DFT results

1. HfO2 (Pca21), Sc on Hf's site next to Ti on Hf's site, charge 0, spin 1/2, about C1 symmetry, nucleus: Hf with 7 O at 2.03 to 2.26 Å, 4.65 Å from the atom with the most spin: r2SCAN on HSE06 geometries (remark: a lower, rearranged state exists; the electron may be partly the host's own) spin density integrated over the atom's Voronoi cell 0.001 electrons
2. 4H-silicon carbide (P63mc), As at the Si position next to Sc at the Si position (AsSi–ScSi), 4H polytype, charge +1, spin 1/2, on the hexagonal site of Si and the quasi-cubic site of Si, about Cs symmetry, nucleus: C with 3 Si at 1.86 to 1.88 Å and 1 Sc at 2.16 Å, with the most spin: r2SCAN on HSE06 geometries spin density integrated over the atom's Voronoi cell 0.535 electrons